{"formula": "AlMo₃", "sg": "Pm-3n", "case": "Ar trapped at a vacancy of Al, Ar next to 12 Mo", "xc": "r2SCAN meta-GGA", "Bader charge of Ar [e]": -0.33, "Bader volume of Ar [Å³]": 14.1}